Computed values

According to PET-OMat-S (machine-learned potential), the (11-20) surface plane of Sr-Ni-Ga compound Sr₃Ni₃Ga₄ in R3m (t_film = 15.4 Å) has a surface energy of 0.8 J/m².
According to DFT-r2SCAN, the (100) surface plane of LaYSbO₂ in I4mm (t_film = 9.8 Å) has a surface energy of 0.9 J/m².
At the DFT-r2SCAN level, the (110) surface of Pd4Cu5 in I4/mmm (22.6 Å film) shows a surface energy of 1.7 J/m².
At the DFT-PBEsol level, the (100) surface plane of Ti-V-Ir compound Ti₄VIr₃ in I4/mmm (t_film = 10.8 Å) shows a surface energy of 2.5 J/m².
According to DFT (LDA), the (11-20) surface plane of magnesium titanium nitride (MgTiN₂) in R-3m (t_film = 13.5 Å) (remark: doubtful: it includes the strain energy of another functional's geometry) has a surface energy of 2.7 J/m².
At the SG4 level, the (010) surface plane of Zn₂SeTe in Cm (t_film = 6.2 Å) (remark: doubtful: it includes the strain energy of another functional's geometry) shows a surface energy of 0.3 J/m².
At the DFT-PBEsol level, the (10-11) surface plane of titanium nickel germanide (TiNi₆Ge₆) in P6/mmm (t_film = 3.8 Å) shows a surface energy of 1.5 J/m².
According to r²SCAN+D3(BJ)-ATM, the (11-20) surface plane of cesium lanthanum telluride (CsLaTe₂) in R-3m (t_film = 11.7 Å) has a surface energy of 0.5 J/m².
At the DFT-PBEsol level, the (110) surface plane of Sc-Ni-Al compound ScNiAl₄ in P2₁/m (t_film = 7.6 Å) shows a surface energy of 1.8 J/m².
At the DFT-PBEsol level, the (110) surface plane of Ba-Pt compound Ba₂Pt₃ in Cmce (t_film = 9.7 Å) shows a surface energy of 1.0 J/m².
At the DFT-HSE06 level, the (110) surface plane of Ca-La compound CaLa₅ in P4/mmm (t_film = 10.3 Å) (remark: doubtful: it includes the strain energy of another functional's geometry) shows a surface energy of 0.7 J/m².
At the HSE12s+SOC level, the (100) surface of BaAu2GaGe in P4/nmm (6.9 Å film) (remark: doubtful: it includes the strain energy of another functional's geometry) shows a surface energy of 0.8 J/m².
According to DFT-PBEsol, the (010) surface plane of calcium vanadium oxide (Ca₂VO₄) in Pbam (t_film = 13.7 Å) has a surface energy of 1.3 J/m².
At the SOGGA level, the (001) surface of Zr8Bi in I4/mmm (6.3 Å film) (remark: doubtful: it includes the strain energy of another functional's geometry) shows a surface energy of 1.7 J/m².
According to DFT-HSE06, the (100) surface plane of Na₂CdGeO₄ in I-4 (t_film = 7.7 Å) (remark: doubtful: it includes the strain energy of another functional's geometry) has a surface energy of 1.0 J/m².
According to DFT-r2SCAN, the (100) surface plane of beryllium zinc selenide (BeZn₃Se₄) in I-42m (t_film = 8.3 Å) has a surface energy of 1.2 J/m².
According to DFT-r2SCAN, the (010) surface plane of cesium thallium antimonide (Cs₂TlSb) in P2₁/m (t_film = 4.7 Å) has a surface energy of 0.2 J/m².
According to MACE-MPA-0 (machine-learned potential), the (100) surface plane of Cd₂ZnS₂Te in Imm2 (t_film = 8.3 Å) has a surface energy of 0.2 J/m².
At the DFT-r2SCAN level, the (010) surface plane of iridium manganese telluride (Ir₂MnTe₆) in C2/m (t_film = 5.9 Å) shows a surface energy of 0.8 J/m².
At the DFT-PBEsol level, the (110) surface plane of Fe-Co-Ni compound Fe₂Co₂Ni in I4mm (t_film = 3.5 Å) shows a surface energy of 2.8 J/m².
At the DFT-r2SCAN level, the (11-20) surface plane of tantalum vanadium nitride (Ta₃VN₄) in P-6m2 (t_film = 5.8 Å) shows a surface energy of 3.1 J/m².
At the PET-OMat-S (machine-learned potential) level, the (100) surface of SrCuGaN in P4/nmm (7.5 Å film) shows a surface energy of 0.8 J/m².
According to HSE12, the (11-20) surface plane of zirconium titanium carbide (ZrTiC₂) in R-3m (t_film = 9.5 Å) (remark: doubtful: it includes the strain energy of another functional's geometry) has a surface energy of 3.6 J/m².
At the DFT-PBEsol level, the (10-11) surface plane of Ag-In compound Ag₇In₆ in R-3m (t_film = 14.4 Å) shows a surface energy of 0.7 J/m².
At the optPBE-vdW level, the (001) surface plane of barium gold oxide (Ba₂AuO₄) in I4/mmm (t_film = 6.4 Å) (remark: doubtful: it includes the strain energy of another functional's geometry) shows a surface energy of 0.6 J/m².
According to CHGNet 0.3.0 (machine-learned potential), the (0001) surface plane of manganese gallium silicide (Mn₂Ga₂Si) in P-3m1 (t_film = 10.0 Å) has a surface energy of 0.5 J/m².
According to PET-OMat-S (machine-learned potential), the (111) surface of Ti3Te in Pm-3m (9.4 Å film) has a surface energy of 1.1 J/m².
At the DFT-PBEsol level, the (100) surface plane of Fe-Al compound Fe₃Al₂ in Fdd2 (t_film = 6.4 Å) (remark: doubtful: the cells may differ in a second way, such as a distortion that only some of them made, so their differences needn't come from the stated change) shows a surface energy of 2.0 J/m².
At the PET-MAD-S 1.6 (machine-learned potential) level, the (100) surface plane of Ga₂BN₂P in Imm2 (t_film = 8.0 Å) shows a surface energy of 1.3 J/m².
At the r²SCAN+rVV10+SOC level, the (110) surface plane of cesium rubidium gallium fluoride (Cs₂RbGaF₆) in Fm-3m (t_film = 12.9 Å) (remark: doubtful: it includes the strain energy of another functional's geometry) shows a surface energy of 0.4 J/m².
At the BLYP level, the (001) surface plane of Mn-Ir compound MnIr₄ in I4/m (t_film = 3.8 Å) (remark: not the ground state; doubtful: it includes the strain energy of another functional's geometry) shows a surface energy of 2.3 J/m².
According to HSEsol, the (001) surface plane of lanthanum palladium arsenide (La₂PdAs) in Cmcm (t_film = 6.5 Å) (remark: doubtful: it includes the strain energy of another functional's geometry) has a surface energy of 1.2 J/m².